Calculated properties

compound	symmetry	system	method	remark	result
SrTiO₃ (perovskite, 4 f.u.) with Ti-for-Sr substitution (×1) and Sr vacancy (×1)	-	most stable configuration found, fully relaxed, P1 symmetry, pseudocubic a ≤ b ≤ c	PBEsol on r2SCAN+rVV10 geometries	this method missed its lab check	optical dielectric constant along the a axis 5.48; b-axis optical permittivity 5.37; c-axis electronic dielectric constant 4.99
gaseous Al(SH)2⁻	-	anion of: bis(sulfanyl)aluminium	ωB97M-V//ωB97X-D3(BJ)	-	multiplicity of the electronic ground state 1
InSb	-	Ta interstitial defect	r2SCAN+rVV10	-	QTAIM charge of the Ta atom with the defect in the +2 charge state 0.82 e
the gas-phase ion-pair formation e⁻ + SiCl2(SMe2) → SiCl2⁻ + Me2S⁺ + e⁻	-	-	ωB97M-V//ωB97X-D3(BJ)	not checked against measurements	thermochemical threshold Eth(0 K) 8.20 eV
reaction SiHCl₂(a) → SiHCl(a) + Cl(a) on IrSi(011), Si termination, b < a < c axis convention	-	-	harmonic transition-state theory on r2SCAN+rVV10//rev-vdW-DF2	the same calculation in rev-vdW-DF2 missed its lab check on barriers	decadic logarithm of the forward rate coefficient in s⁻¹ at 200 °C 11.5; decadic logarithm of the forward rate coefficient in s⁻¹ at 300 °C 11.7; decadic logarithm of the forward rate coefficient in s⁻¹ at 400 °C 11.9; log10 of the reverse rate constant in s⁻¹ at 300 °C, per site at unit coverages 7.8
monoclinic HfO2	P21/c	Si on Hf's site next to a vacancy of O, charge -1, spin 1/2, on the O site with 3 Hf at a mean 2.08 Å, about C1 symmetry, nucleus: Hf with 6 O at 2.02 to 2.20 Å, 3.42 Å from the atom with the most spin	r2SCAN on HSE06 geometries	the isotropic part lacks core polarization	A_iso(¹⁷⁷Hf) 26.1 MHz; ¹⁷⁷Hf dipolar HFC A_dip (A∥ = A_iso + 2A_dip) 1.97 MHz
Si₂N₂O in the amorphous state	-	reaction Si-O + HCl → Si-Cl + H-O of one molecule with one Si-O bond, one bond selected for low TS and product energies, r = 1.63 Å, CN(attacked Si) = 3 O + 1 N, CN(leaving O) = 2 Si, angle at the leaving atom 120°	rev-vdW-DF2 on r2SCAN+rVV10 geometries	not checked against measurements; a learned potential made the glass	pre-reactive complex energy relative to the separated reactants (free molecule and empty glass) 0.01 eV
an O vacancy with added 2 H near the interface of amorphous Al2O3 on bixbyite In2O3(001)	-	2.4 Å into the bixbyite In2O3 from interface 1	HISS	one site in one model; a metastable level in HSE06; the passivant doesn't stay bonded at the defect; its depth differs with its charge; the same calculation in HSE06 missed its lab check	+3/+2 transition level above the VBM of bixbyite In₂O₃ 1.88 eV
bare buckled-dimer Si(100), p(2×2) cell, following HBr adsorption to 0.8 × 10¹⁴ molecules cm⁻²	-	1.18 nm² surface cell	r2SCAN+rVV10	from a provisional projection	average H–Si ICOHP of added H bonded to 1 Si -6.09 eV; avg. H-Si bond order from ICOBI, added H on 1 Si 0.94
bare Ta(110)	-	ordered monolayer of the phosphonic acid C8H19O3P (R-PO(OH)2 → RPO3H* + ½ H2, R = octyl), 3.72 molecules per nm², 2 per cell	r2SCAN+rVV10 on rev-vdW-DF2 geometries	this kind of calculation missed its lab check; such changes were mostly too negative	WF shift vs. uncoated substrate -2.69 eV
the Σ9 (221)[1-10] symmetric tilt grain boundary in fcc Ag	-	-	r2SCAN + Landauer transport	this method missed its lab check	ASR (area-specific resistance) 0.249 fΩ m²; average reflection probability R 18.0 %; Landauer G/A 0.7234 ×10¹⁵ S/m²
gas-phase reaction Hf(CH3O)(MeCp)2(CH3) + cyclo[CH2SiH2CH2SiH2] → Hf(CH2SiH2CH2SiH2CH3)(CH3O)(MeCp)2	-	second reactant: a molecular model of a carbosilane ring of two Si; surface modeled: a low-k organosilicate	PBE0-D3(BJ)//ωB97X-D3(BJ)	not checked against measurements	H(products) − H(reactants) at 298 K -109.7 kJ mol⁻¹